Computed values

According to RPBE at r2SCAN's lattice, the B_Si-P_Si complex in sinoite (Si2N2O) (charge state 0, C1 symmetry) has a length of the defect's P-O bond of 1.494 Å and an average distance between the defect B atom and 3 neighboring N atoms of 1.495 Å.